{"formula": "amorphous Si13Se87", "xc": "r²SCAN with HSE06's shift", "remark": "a learned potential made the glass", "refractive index at 1550 nm": 2.415}
{"formula": "amorphous P12Ge11As9Se68", "xc": "r²SCAN with HSE06's shift", "remark": "a learned potential made the glass", "refractive index at 1550 nm": 2.679}
{"formula": "melt-quenched amorphous Te-Ge-Ga (37 at.% Ge and 14 at.% Ga, balance Te)", "xc": "r²SCAN with HSE06's shift", "remark": "a learned potential made the glass", "refractive index at 1550 nm": 4.205}
{"formula": "melt-quenched amorphous Te-Se-Ge (28 at.% Se and 7 at.% Ge, balance Te)", "xc": "r²SCAN with HSE06's shift", "remark": "a learned potential made the glass", "refractive index at 1550 nm": 4.256}
{"formula": "amorphous Ge31Sb29S40", "xc": "r²SCAN with HSE06's shift", "remark": "a learned potential made the glass", "refractive index at 1550 nm": 3.840}
{"formula": "melt-quenched amorphous Se-Ge-S (38 at.% Ge and 8 at.% S, balance Se)", "xc": "r²SCAN with HSE06's shift", "remark": "a learned potential made the glass", "refractive index at 1550 nm": 2.655}
{"formula": "amorphous Ge26Si7Te67", "xc": "r²SCAN with HSE06's shift", "remark": "a learned potential made the glass", "refractive index at 1550 nm": 4.044}
{"formula": "melt-quenched amorphous S-Ge-As (29 at.% Ge and 16 at.% As, balance S)", "xc": "r²SCAN with HSE06's shift", "remark": "a learned potential made the glass", "refractive index at 1550 nm": 2.471}
{"formula": "melt-quenched amorphous Ge-Te-Se (39 at.% Te and 16 at.% Se, balance Ge)", "xc": "r²SCAN with HSE06's shift", "remark": "a learned potential made the glass", "refractive index at 1550 nm": 4.233}
{"formula": "amorphous Ge31Sb16As11Se42", "xc": "r²SCAN with HSE06's shift", "remark": "a learned potential made the glass", "refractive index at 1550 nm": 3.956}
{"formula": "melt-quenched amorphous Te-Se-Si (27 at.% Se and 17 at.% Si, balance Te)", "xc": "r²SCAN with HSE06's shift", "remark": "a learned potential made the glass", "refractive index at 1550 nm": 3.412}
{"formula": "amorphous As6Se68S26", "xc": "r²SCAN with HSE06's shift", "remark": "a learned potential made the glass", "refractive index at 1550 nm": 2.507}
{"formula": "melt-quenched amorphous Si-Te-Ga (30 at.% Te and 21 at.% Ga, balance Si)", "xc": "r²SCAN with HSE06's shift", "remark": "a learned potential made the glass", "refractive index at 1550 nm": 3.898}
{"formula": "melt-quenched amorphous Se-Ga-As-Sn (17 at.% Ga, 7 at.% As and 5 at.% Sn, balance Se)", "xc": "r²SCAN with HSE06's shift", "remark": "a learned potential made the glass", "refractive index at 1550 nm": 2.795}
{"formula": "amorphous As36S33Se31", "xc": "r²SCAN with HSE06's shift", "remark": "a learned potential made the glass", "refractive index at 1550 nm": 2.633}
{"formula": "amorphous Si36As24Te40", "xc": "r²SCAN with HSE06's shift", "remark": "a learned potential made the glass", "refractive index at 1550 nm": 3.236}
{"formula": "amorphous Ge17As13Se43Te27", "xc": "r²SCAN with HSE06's shift", "remark": "a learned potential made the glass", "refractive index at 1550 nm": 3.040}
{"formula": "amorphous Ge17Sb8Te75", "xc": "r²SCAN with HSE06's shift", "remark": "a learned potential made the glass", "refractive index at 1550 nm": 4.624}
{"formula": "melt-quenched amorphous Se-Sb-As (33 at.% Sb and 17 at.% As, balance Se)", "xc": "r²SCAN with HSE06's shift", "remark": "a learned potential made the glass", "refractive index at 1550 nm": 3.480}
{"formula": "melt-quenched amorphous Se-Te-As-S (27 at.% Te, 25 at.% As and 19 at.% S, balance Se)", "xc": "r²SCAN with HSE06's shift", "remark": "a learned potential made the glass", "refractive index at 1550 nm": 3.390}
{"formula": "melt-quenched amorphous S-Sb-Ge-Se (9 at.% Sb, 6 at.% Ge and 6 at.% Se, balance S)", "xc": "r²SCAN with HSE06's shift", "remark": "a learned potential made the glass", "refractive index at 1550 nm": 2.316}
{"formula": "melt-quenched amorphous S-Ge (49 at.% Ge, balance S)", "xc": "r²SCAN with HSE06's shift", "remark": "a learned potential made the glass", "refractive index at 1550 nm": 3.155}
{"formula": "melt-quenched amorphous S-Ge-Te (31 at.% Ge and 31 at.% Te, balance S)", "xc": "r²SCAN with HSE06's shift", "remark": "a learned potential made the glass", "refractive index at 1550 nm": 2.981}
{"formula": "melt-quenched amorphous Se-In-S-Te (20 at.% In, 20 at.% S and 14 at.% Te, balance Se)", "xc": "r²SCAN with HSE06's shift", "remark": "a learned potential made the glass", "refractive index at 1550 nm": 3.088}